DFT results

We ran PET-OMat-S (machine-learned potential) on PdNiGe2 (Pmm2) and found that its bulk modulus is 122 GPa.
We ran DFT (PBEsol) on ScInN2 (C2/m) and found that its bulk modulus is 195 GPa.